DFT results

| Compound | Symmetry | Theory | ΔEg (DFT, original → ZrBeSi-type structure) [eV] | Relative volume change on going to the ZrBeSi-type phase [%] |
|---|---|---|---|---|
| LiCuTe | F-43m | the relaxation of a second structure type (r2SCAN) | -0.33 | 9.5 |